DFT results

At the scalar-relativistic r²SCAN level, a pair of neutral Be and Fe atoms in vacuum (lowest electronic state found, relative to the separated-atom limit) (remark: not checked against measurements) shows a pair potential V(r) at r = 1.4 Å of 1.933 eV, a pair potential V(r) at r = 1.5 Å of 0.828 eV, a pair potential V(r) at r = 1.6 Å of 0.108 eV, a pair potential V(r) at r = 1.8 Å of -0.972 eV and a pair potential V(r) at r = 2 Å of -1.343 eV.

According to B3LYP-D4/C-PCM, Si–N bond cleavage in the silicon nitride cluster model Si(NH2)2(OH)-NHSiH3 by HF with H3PO4 in aqueous solution (associative mechanism, 3 additional explicit waters, preformed etchant complex at 1 mol/L) (remark: this method missed its lab check; the vibrations don't confirm a saddle; probably overstates the barrier, as another protonated group would leave first; ωB97M-V's Si-N barriers are far below those from measured etch rates) has a Gibbs free energy increase at 25 °C between the two points that define the ωB97M-V barrier of 41.8 kJ/mol.

According to HSE06 ΔSCF on r²SCAN+rVV10 geometries, an N atom (in C4H13HfN2O; bonded to 2 C and Hf, and to Hf of the surface; one of 2 alike) of the adsorbed product of the step O-Hf(NMe2)3* + H2O → O-Hf(NMe2)2(OH)* + HNMe2 (earlier: Hf(NMe2)4 binds at O-H and loses NMe2 as HNMe2) on hydroxylated monoclinic HfO2(-111), with 2.3 terminal OH and 2.3 bridging OH per nm² (coverage 0.76 per nm²) (remark: its lab check passed, but had no case like this; the product may have lower forms) has a N 1s core-level binding energy (CLBE, from the surface's pre-adsorption vacuum level, aligned to one measured peak) of 403.25 eV.

At the B2GP-PLYP-D3(BJ)//ωB97X-D3(BJ) level, the gas-phase dissociation Ru(Me-amd)2(CO)2 → Ru(Me-amd)2(CO) + CO (Me-amd: N,N'-dimethylacetamidinato) (remark: not checked against measurements) shows a 0 K bond dissociation energy of 1.95 eV.

At the DFT-PBEsol level, Hf0.5Zr0.5O2:(La,F) in the polar Pca2₁ phase, 3.12% cation-site La and 1.56% anion-site F (fully relaxed, single Zr16Hf15LaO63F SQS) (remark: not checked against measurements) shows an isotropic aggregate bulk modulus, (KV + KR)/2 of 208 GPa and a shear modulus G (VRH) of 103 GPa.

At the PBE0-D3(BJ) level, the gas-phase reaction CoCl2(NCMe) → CoCl2 + MeCN (NCMe: acetonitrile) (remark: this method missed its lab check) shows a bond strength as the dissociation enthalpy at T = 298 K of 81.9 kJ/mol and an entropy of reaction at 298 K and 1 bar of 102 J/(mol K).

At the HSE06 on r²SCAN geometries level, an In atom (neighbours O at 2.11, 2.13, 2.15, 2.21 and 2.30 Å; nearest metal Ga at 3.04 Å; 2.28 Å from the defect) at an O vacancy (charge +1; the missing O was bonded to 2 In and 2 Zn; nearest metals In at 2.1 Å, Zn at 2.2 Å, In at 2.3 Å, Zn at 2.5 Å and Zn at 3.5 Å) in amorphous mixed oxide of indium, gallium and zinc in the atomic proportions 2:1:1 (remark: not checked against measurements; a learned potential made the glass; it may ionize in a larger cell; this method's Ga and In couplings were 30 to 70% too small in two measured radicals; the isotropic part lacks core polarization; this form is never the stable one in HSE06) shows an isotropic part of the ¹¹⁵In hyperfine tensor of 831 MHz, a ¹¹⁵In HFCC (smallest-magnitude principal component) of 807 MHz, an intermediate-magnitude principal value of the ¹¹⁵In hyperfine tensor of 808 MHz and a ¹¹⁵In A-tensor principal value (largest by absolute value) of 877 MHz.

According to RPBE-D3//r²SCAN+rVV10, C2F4/hydroxylated α-Al2O3(0001), bridging OH density 15.3 nm⁻² (molecular adsorption, coverage 0.73 nm⁻²) (remark: not checked against measurements) has an Ead (negative values indicate attraction to the surface) of -0.35 eV.

At the DLPNO-CCSD(T)/CBS//B3LYP-D4 plus ωB97M-V/SMD solvation level, the aqueous cleavage of the Si-O bond of Si(OH)2F-OSi(OH)3 (a cluster model of SiO2) by OH⁻ (no further explicit waters, etchant at 1 mol/L, associative path) (remark: this method missed its lab check; the change with temperature is unreliable; with so few waters the separated reactants lie too high, so the etchant seems too reactive) shows a log10 of the Eyring rate constant per bond (s⁻¹) at 80 °C and 1 M etchant of 7.2.

At the rev-vdW-DF2//r²SCAN+rVV10 level, (1-ethyl-1,4-cyclohexadiene)(ethylbenzene)ruthenium adsorbed on a full inhibitor layer of acetic acid (bound by AcOH + NH2* → C2H3O2* + NH3; 4.3 per nm²), less one molecule per cell, on a-Si3N4 slab terminated by NH2 (4.3 nm⁻²) and NH (4.3 nm⁻²) (1.16 nm² of surface per supercell) (remark: not checked against measurements; crowded by its periodic images; one patch of a glass that a learned potential made; the slab has a lower form) shows a molecular E_ads, negative for exothermic adsorption of -0.87 eV.

At the RPBE on r²SCAN geometries level, an additional niobium atom in the amorphous Ta2N matrix (geometry-optimized from the largest cavities, site average) (remark: not checked against measurements; a learned potential made the glass; the glass settled further at some sites) shows an incorporation energy with respect to bulk Nb of -0.16 eV.

According to scalar-relativistic PBE0, an isolated Tc⁰–Tc⁰ atom pair (lowest electronic state found, relative to the separated-atom limit) (remark: not checked against measurements) has a pair potential V(r) at r = 0.7 Å of 894.1 eV, a pair potential V(r) at r = 0.8 Å of 523.3 eV, a pair potential V(r) at r = 0.9 Å of 303.4 eV, a pair potential V(r) at r = 1 Å of 177.5 eV, a pair potential V(r) at r = 1.1 Å of 104.3 eV and a pair potential V(r) at r = 1.2 Å of 60.33 eV.

According to RPBE ΔSCF on r²SCAN+rVV10 geometries, a C atom (in C3H7Si; bonded to 3 H and C) of reacted Si(nPr)Cl3 (split into C3H7Si (on W) and 3 × Cl (on W)) on W(110) (clean surface) (adsorbate coverage of 0.88 per nm²) (remark: not checked against measurements; other products may be lower; a charge-transfer final state, so the main line may lie higher) has a core-level C 1s binding-energy shift (relative to C bonded to 3 H and C in gaseous Si(nPr)Cl3, after adding the adsorbate-free surface's work function) of -1.47 eV.

At the DFT-PBEsol level, LiCaPb (P-6m2, hexagonal) (structure optimized with r2SCAN) shows a mean Fermi velocity vF of 4.56 ×10⁵ m/s.

According to ωB97M-V//ωB97X-D3(BJ), the gas-phase dissociative electron attachment e⁻ + TiEt → Ti⁻ + C2H5 (remark: not checked against measurements) has a minimum energy thermochemically required for the reaction at 0 K of 1.75 eV.

According to ωB97M-V/SMD//B3LYP-D4, the aqueous cleavage of the Si-O bond of Si(OH)3-OB(OH)3⁻ (a cluster model of borosilicate glass) by HF with H3O⁺ (associative mechanism, not the lowest pathway located, 3 additional explicit waters, preformed etchant complex at 1 mol/L) (remark: this method missed its lab check) has a largest free energy barrier at 25 °C measured from the reactants or any preceding minimum of 53.9 kJ/mol.

According to DFT-PBEsol, antimony diffusion in bulk face-centered cubic copper (remark: the same calculation in r2SCAN missed its lab check) has a migration barrier of the Sb_Cu–V_Cu complex of 0.89 eV.

According to rev-vdW-DF2, SiH3SiH2SiH2 adsorbed on Si-terminated ZrSi2(021) (axes c < a < b) (remark: this method missed its lab check) has a formation energy w.r.t. SiH4(g) + H2(g) of -1.51 eV.

At the DFT-r2SCAN level, the O_i-Ge_Ga associate in monoclinic gallium(III) oxide (charge state +1, Ga site with 6 O neighbours at 1.94–2.08 Å and O site with 3 Ga neighbours at 1.84–1.94 Å) shows a Bader charge of one Ga atom 2.8 Å from the defect center of 1.93 e, a Bader charge of one Ga atom 3.0 Å from the defect center of 2.00 e, a Bader charge of one Ga atom 3.1 Å from the defect center of 1.93 e, an avg. Bader charge (2 O sites, 3.1 Å from defect center) of -1.28 e, a Bader charge of one O atom 3.2 Å from the defect center of -1.30 e and a Bader charge of one Ga atom 3.5 Å from the defect center of 2.00 e.

According to r²SCAN+rVV10, orthorhombic Pbca (antipolar) HfO2 doped with Si at a 3.12% cation-site fraction and made O-deficient by uncompensated vacancies on 3.12% of O sites (fully relaxed, single Hf31SiO62 SQS) (remark: not checked against measurements) has an energy relative to the polar orthorhombic Pca2_1 phase of -26.3 meV per formula unit.

According to ωB97M-V/SMD//B3LYP-D4 with 12 explicit outer waters, aqueous [Co(C2H4NO2)2(H2O)2] (octahedral, quartet, ligand bound by 2 amine N and 2 carboxyl O; ligand, in any protonation state: glycinate) has a total IAO charge on the outer water molecules of -0.09 e.

According to DFT-r2SCAN, the Lomer dislocation in gallium phosphide (F-43m, cubic) (Burgers vector 1/2⟨110⟩, line along ⟨110⟩, glide plane (001), core structure: 5/7 ring, dipole array with cores 19 Å apart) (remark: the same calculation in HSE06 missed its lab check; the crystal between the cell's cores is strongly sheared) has a topmost filled level over both cores, measured from the top of the bulk valence band, at a bulk gap of 1.85 eV of 0.34 eV and a lowest unoccupied level relative to the bulk VBM (over both cores, bulk band gap 1.85 eV) of 1.14 eV.

According to r²SCAN+rVV10, wurtzite Al0.67Sc0.33N doped with 8.33% Y on the cation sites ((0001) film, -2% biaxial strain, one Al28Sc16Y4N48 SQS) has an average Born effective charge of Al perpendicular to the c axis of 2.65 e, a mean Z*33 of Al (3 ∥ c) of 2.72 e, an average Born effective charge of Sc perpendicular to the c axis of 3.04 e, a mean Z*33 of Sc (3 ∥ c) of 3.22 e, an average Born effective charge of Y perpendicular to the c axis of 3.25 e and a mean Z*33 of Y (3 ∥ c) of 3.35 e.

According to B2GP-PLYP-D3(BJ)//ωB97X-D3(BJ), the gas-phase EI fragmentation pathway Al(O)H + e⁻ → AlO + H⁺ + 2e⁻ (remark: not checked against measurements) has a minimum energy thermochemically required for the reaction at 0 K of 16.79 eV.

At the transition-state theory on HSE06-D3(BJ)//r²SCAN+rVV10 with a ωB97M-V cluster correction level, the reaction SiH2Cl2(g) → SiH2Cl* + Cl* (dissociative adsorption) at the two atoms of one dimer (bare Ge and bare Ge) on otherwise H-passivated Ge(001)-2×1 surface (slab model with a 2.56 nm² lateral cell) (remark: r2SCAN+rVV10 missed its lab check on barriers) shows a log10 of the reaction rate per free site in s⁻¹ from the gas at 1 Torr and 300 °C of 1.2, a log10 of the reaction rate per free site in s⁻¹ from the gas at 1 Torr and 400 °C of 1.2, a log10 of the reaction rate per free site in s⁻¹ from the gas at 1 Torr and 500 °C of 1.2, a common logarithm of the rate constant in s⁻¹ for the adsorbed reactant to cross the barrier at 300 °C of 7.3, a common logarithm of the rate constant in s⁻¹ for the adsorbed reactant to cross the barrier at 400 °C of 8.0 and a common logarithm of the rate constant in s⁻¹ for the adsorbed reactant to cross the barrier at 500 °C of 8.4.

At the DFT-HSE06 level, V_O with 2 added F near the a-SiO2/a-InGaZnO4 interface (within non-crystalline InGaZnO4, 0.8 Å from interface no. 1) (remark: one site in one model; shallow levels aren't counted; includes a wider rearrangement of the stack) shows an equilibrium charge state for EF = E_VBM of a-InGaZnO4 of 2 e and an equilibrium charge state at EF = EC in a-InGaZnO4 of 0.00 e.

At the r²SCAN+rVV10 level, polar orthorhombic (Pca21) HfO2 with La on 12.5% of the cation sites and W on 6.25% of the cation sites (fully relaxed, single Hf26La4W2O64 SQS) shows a volumetric mass density of 9.833 g/cm^3 and an ω_eff of the polar phonons of 274 1/cm.

At the one-shot HSE06 on r²SCAN+rVV10 orbitals and geometries level, a free-standing (001) slab of monoclinic (P21/c) Hf0.5Zr0.5O2 with 8 cation layers (alternating planes of hafnium and zirconium, lateral lattice allowed to relax, areas as originally cut, pristine surfaces) (remark: not checked against measurements) shows a surface energy (mean of both faces) of 1.38 J m-2, a relative energy with the bulk monoclinic (P21/c) phase set to zero of 286.9 meV per cation and a bulk energy of the parent phase with respect to monoclinic P21/c bulk of 0.1 meV per cation.

According to DFT-r2SCAN, osmium (P63/mmc, hexagonal) has a bulk N(EF) of 0.577 states/(eV atom).

According to DFT-r2SCAN, tantalum nitride (Fm-3m, cubic) (fully relaxed (111)[11-2] shear deformation) (remark: in r2SCAN the structure is unstable, or nearly so, even before it's strained) has a volume strain εV under 1.4% applied shear strain of 0.0 %, a volume strain εV under 3.5% applied shear strain of 0.0 %, a volume strain εV under 7% applied shear strain of 0.2 %, a volume strain εV under 8.8% applied shear strain of 0.3 %, a volume strain εV under 9.6% applied shear strain of 0.4 % and a volume strain εV under 10.5% applied shear strain of 0.4 %.

At the rev-vdW-DF2//r²SCAN+rVV10 level, OH on mono-F-terminated Si(100)-(2×1), both dimer atoms carrying one F each (molecular adsorption, coverage 0.85 nm⁻²) (remark: not checked against measurements; at best metastable, as a reacted form is lower in r2SCAN+rVV10; a bond of the surface opens) shows an Ead (negative values indicate attraction to the surface) of -3.09 eV.

At the DFT-r2SCAN level, Pca21 Y:HfO2 (12.5% Y on the cation sublattice, 3.12% compensating V_O on the O sublattice, dopants filling adjacent (001) cation planes in sequence) (mechanically free, Hf28Y4O62 cell, monodomain, long axis as 1, polarization as 3, sign of P taken from the fluorite reference) (remark: not checked against measurements; a more distorted form of the stress-free polar phase is lower) shows a piezoelectric modulus d33 of -1.4 pm/V, a piezoelectric modulus d31 of -2.7 pm/V, a piezoelectric modulus d32 of -1.3 pm/V, a piezoelectric modulus d15 of -1.2 pm/V, a piezoelectric modulus d24 of 6.6 pm/V and a piezoelectric strain coefficient d33,f of a laterally clamped film, along c of -2.56 pm/V.